* Au2MgSiS3Se [Cm, no. 8]: PET-OMat-S (machine-learned potential) lowest zone-centre optic mode frequency (negative when imaginary) 34.84 cm-1
* Ag2Sn3Pb [Pn-3m, no. 224]: PBEsol lowest zone-centre optic mode frequency (negative when imaginary) 25.76 cm-1
* InAlS3 [P63/mmc, no. 194]: PBEsol lowest zone-centre optic mode frequency (negative when imaginary) -28.24 cm-1
* C14H10Cl4FeO2S7 [P-1]: MACE-MPA-0+D3(BJ) (machine-learned potential) lowest zone-centre optic mode frequency (negative when imaginary) 23.27 cm-1